Calculations on the Cl(O)–V(O) complex in monoclinic zirconia in #14 (charge 0, spin 1/2, on the O site with 3 Zr at a mean 2.09 Å and the O site with 3 Zr at a mean 2.09 Å, about C1 symmetry, nucleus: Zr with 6 O at 2.03 to 2.32 Å, 4.01 Å from the atom with the most spin) with HSE06 (remark: hardly checked against measurements for such a metal; the orbital term is left out, and may be large; the isotropic part lacks core polarization) yield an axial hyperfine parameter b of ⁹¹Zr (defined by A∥ = a + 2b) of 1.86 MHz.

Calculations on polar orthorhombic HfO2 (space group Pca2_1) with 12.5% of the cations replaced by Gd and 6.25% of the anions replaced by F (zero external stress, one Hf28Gd4O60F4 SQS supercell, one domain, index 1 for the long axis and 3 for the polar axis, pointing along P relative to fluorite) with PBEsol (remark: not checked against measurements) yield an e33 of -1.15 C/m2, an e31 of -1.09 C/m2, an e32 of -1.12 C/m2, an e15 of -0.13 C/m2 and an e24 of 0.68 C/m2.

Calculations on a 5-atom antimony cluster on oxygen-covered Ru(0001) (1/4 monolayer, hcp hollows, 2×2) (not reacted with the substrate) with r²SCAN+rVV10 (remark: this method missed its lab check; the slab's magnetism may be an artefact) yield an energy of the non-flat (heaped or upright) geometry referenced to the flat-lying geometry of 1.98 eV.

Calculations on vacancy-mediated rhodium diffusion in titanium monosilicide in #62 (on the Ti site, paired with a V_Ti, axes b < c < a) with optB86b-vdW on r²SCAN geometries (remark: the same calculation in r2SCAN missed its lab check) yield a diffusion activation energy at constant vacancy concentration of 2.73 eV.

With r²SCAN+rVV10, we obtain for a ferroelectric Pca2_1 Hf0.5Zr0.5O2(001) film sandwiched between Ti-terminated TiN(111) electrodes under short-circuit conditions (8 cation planes thick, ordered alloy, rock-salt TiN strained to fit the film, single domain, polarization counted from cubic fluorite, with Sn in place of all the outermost cations at its top interface, at the top electrode) (remark: this method missed its lab check; an interface reacted; includes any change in the interface's bonding) a switching-induced shift of the electron injection barrier (P away from minus toward the electrode) of 0.82 eV and a λ_eff of 0.084 angstrom.

With ωB97M-V/C-PCM//B3LYP-D4, we obtain for the aqueous reaction H2O + H12OSi6 (SMILES O[SiH]1[SiH2][SiH2][SiH2][SiH2][SiH2]1) → SiH(OH)2(SiH2SiH2SiH2SiH2SiH3) (1 M in pure H2O, no dissociation, no explicit solvent waters) (remark: checked against only a few measurements) a free energy of reaction ΔGr (T = 25 °C) of -76.7 kJ mol⁻¹.

Calculations on an O atom (bonded to 2 In, 1 Ga and 1 Zn; 2.68 Å from the defect) at an O vacancy (charge 0; the missing O was bonded to 3 In and 1 Ga; nearest metals In at 1.5 Å, Ga at 1.8 Å, In at 2.3 Å, In at 2.4 Å and Zn at 3.0 Å) in a-In–Ga–Zn–O with cation ratio In:Ga:Zn = 3:1:2 with HSE06 on r²SCAN geometries (remark: such values missed their lab check; a learned potential made the glass; it may ionize in a larger cell) yield a ¹⁷O quadrupolar coupling constant C_Q of -4.36 MHz.

Calculations on an O atom (bonded to 3 In and 1 Zn; 2.99 Å from the defect) at interstitial H (charge -1; as a hydroxyl; nearest metals Zn at 2.4 Å, Zn at 2.7 Å, In at 2.7 Å, In at 2.9 Å and In at 2.9 Å) in a-In–Ga–Zn–O with cation ratio In:Ga:Zn = 3:1:1 with r2SCAN (remark: not checked against measurements; a learned potential made the glass; metals trap two of the electrons, and in HSE06 such forms are almost never as stable as charge +1; includes a lasting rearrangement of the glass; without the cell's charged background, about 0.2 eV higher per unit of positive charge; with the core hole its sign may differ) yield an initial-state O 1s core-level binding energy shift relative to the O average in the defect-free film of -0.20 eV and an O 1s binding energy shift in the initial-state approximation, relative to the same atom without the defect of 0.02 eV.

Calculations on 2H-phase MoTe2 (P63/mmc) with 3.12% V-for-Mo substitution (dopant concentration 4.1×10²⁰ cm⁻³) (non-SOC calculation, bulk layered phase, ordered array of charge-neutral dopants, undoped lattice constants from r2SCAN+rVV10) with LAK on r²SCAN+rVV10 geometries (remark: not checked against measurements) yield a p/NA of 1.

With ωB97X-D3(BJ), we obtain for the pre-reactive complex for the oxidative addition reaction Ru(CH2CHCHCH2)(CO)2 + H2O → RuH(CH2CHCHCH2)(OH)(CO)2 in the gas phase (spin-zero state) a d(O–H) for the bond broken by the reaction of 0.97 angstrom, an O–H Mayer BO (bond cleaved in the reaction) of 0.96, a separation of the ruthenium and oxygen atoms between which the reaction forms a bond of 2.32 angstrom, a Mayer bond order for the ruthenium–oxygen bond established in the course of the reaction of 0.25, a separation of the ruthenium and hydrogen atoms between which the reaction forms a bond of 2.70 angstrom and a Mayer bond order for the ruthenium–hydrogen bond established in the course of the reaction of 0.00.

Calculations on Ir(cyclo[C(CH2)CHCHCHCH])(chd)* on Ir(100) (chd: 1,3-cyclohexadiene) with RPBE//rev-vdW-DF2 (remark: the same calculation in rev-vdW-DF2 missed its lab check; an adsorbate's ring lies on the surface, and has nearly left its metal) yield a formation energy referenced to solid Ir and gas-phase CH4 and H2 of 12.67 eV.

With DD-r²SCAN, we obtain for the O(N)–V(N) complex in beta-silicon nitride (3-fold Si-coordinated N site (mean distance 1.73 Å) and 3-fold Si-coordinated N site (mean distance 1.74 Å), total magnetic moment 0 μB for q = 0 and 1 μB for q = -1, metastable configuration for q = 0) a transition level ε(0/1-) measured from the VBM of 3.73 eV and a transition level ε(0/1-) measured down from the CBM of 3.22 eV.

Calculations on O(As) in Al2 As1 Sb1 in #115 (ordered alloy) with G₀W₀@r²SCAN + r²SCAN+rVV10 relaxation energies (remark: spin-orbit coupling matters here, and is left out; not converged with the cell's size; not checked against measurements) yield a transition level ε(1+/1-) measured from the VBM of 0.84 eV.

With HSE06-D3(BJ)//r²SCAN+rVV10, we obtain for the reaction O-H* + BH3 → O-BH2* + H2 (first ligand exchange) on hydroxylated monoclinic HfO2 (-111) with terminal and bridging OH densities of 2.3 and 2.3 nm⁻² respectively (calculated in a cell of 1.31 square nanometers) (remark: r2SCAN+rVV10 missed its lab check on barriers; other bonds change too) an activation energy from the adsorbed state of 0.89 eV, a ΔETS (vs. separated reactants) of -1.22 eV and an E(TS) − E(adsorbed products) of 1.21 eV.

Calculations on a Ga atom (bonded to 5 O; to 4 O without the defect; 3.59 Å from the defect) at an O vacancy holding one H (charge -1; as H on metal; the missing O was bonded to 1 Ga and 2 Zn; nearest metals Ga at 1.7 Å, Zn at 2.0 Å, Zn at 2.3 Å, Zn at 2.8 Å and Ga at 3.6 Å) in amorphous Ga-Zn-O with Ga:Zn = 1:1 with r2SCAN (remark: not checked against measurements; a learned potential made the glass; it may ionize in a larger cell; metals trap two of the electrons; without the cell's charged background, about 0.2 eV higher per unit of positive charge; with the core hole its sign may differ) yield an initial-state Ga 1s core-level binding energy shift relative to the Ga average in the defect-free film of 0.24 eV and a Ga 1s binding energy shift in the initial-state approximation, relative to the same atom without the defect of -0.01 eV.

With PBEsol, we obtain for SiC in P63mc (wurtzite structure, in shear on (0001) along [2-1-10], other stresses relaxed) (remark: the same calculation in r2SCAN missed its lab check) an ideal shear strength (first maximum of the true stress) of 30.6 GPa.